Simulation summary

HSE06 gives AgSnZr₆ [Pm-3] a calculated band gap of 0.00 eV.

SCAN gives Bi₂NbSi₂Zr [P4mm] (-2.4% [001] uniaxial strain) a calculated band gap of 0.00 eV.